DFT results

Compound, Space group, Theory, Remark, Result, expt.
GeNi2Te, #160, r2SCAN meta-GGA, the magnetic order is undecided, total magnetic moment per atom 0.02 μB per atom, -
O8Si2V3, #14, HSE06 hybrid DFT, -, maximum atomic magnetic moment μ_max 2.22 μ_B; magnetization 0.00 T; E(lowest non-FM order) − E(FM) -14 meV per magnetic atom, -
LiO3Pa (010) surface, #63, r2SCAN+rVV10, -, ionization potential (IP) 4.98 eV, -
BaHg, #221, r2SCAN meta-GGA, -, crystal density 7.77 g/cm³; signed distance to the hull of all other phases (positive above) -46 meV per atom; cohesion energy 1.84 eV atom⁻¹; Fermi-level density of states 0.69 per eV per atom, -
Cs2NaCrF6, Fm-3m, r2SCAN+U, -, formation energy from the elements -3.13 eV atom⁻¹, -
B12Hf4Mo4ScSn3 (0001) surface, #164, the study of adsorption in HSE06+D4 (starting from r2SCAN's structures), -, E_ads(H) from HSE06+D4 0.48 eV; hydrogen adsorption energy minus CO adsorption energy from HSE06 with the D4 dispersion correction 1.41 eV, -
La2O3 (lanthanum oxide), #12, HSE06 hybrid DFT, -, calculated energy band gap 4.32 eV, La2O3 (P-3m1): band gap = 5.5 eV
La3O12ThTi2V2, #1, r2SCAN meta-GGA, -, bulk modulus B0 167 GPa, -